Crystal & Space group & Functional & Result \\
\hline
ScPtGa & Pnma, no. 62 & DFT-r2SCAN & density 9.95 g/cm3; decomposition energy (negative if stable) -69 meV per atom; cohesive energy 5.33 eV/atom; electronic DOS g(EF) 0.43 per eV per atom \\
ScPtSi & Pnma, no. 62 & DFT-r2SCAN & total solar absorptance of a smooth, flat surface 48 %; plasmonic FOM (−Re ε/Im ε) at 633 nm 0.00; optical reflectance for 633 nm light 48 % \\
ordered Zr0.5Ti0.5C & R-3m, no. 166 & DFT-r2SCAN & total magnetic moment per atom 0.00 μ_B/atom \\
Ca3PbSn2 & Cmcm, no. 63 & DFT-r2SCAN & density 5.08 g/cm3; decomposition energy (negative if stable) 1 meV per atom; cohesive energy 3.32 eV/atom; electronic DOS g(EF) 0.41 per eV per atom \\
HfIr6Ga & Fm-3m, no. 225 & time-dependent LDA & main EELS peak energy (TDDFT) 29.5 eV \\
CoNiBeSi & P4/nmm & DFT-r2SCAN & formation energy -0.51 eV/atom \\
scheelite-type CaSeO4 & - & DFT-r2SCAN & computed band gap 4.46 eV \\
(NO2)BF4 & P1 & the Bethe-Salpeter equation for an X-ray absorption spectrum (on r2SCAN's bands) & Bethe–Salpeter N 1s photoabsorption cross section at the lowest-energy peak 15.322 Mb \\